{"formula": "SnWS2Se2", "sg": "P-6m2", "xc": "MS2", "remark": "doubtful: it includes the strain energy of another functional's geometry", "formation enthalpy [eV atom⁻¹]": -0.28}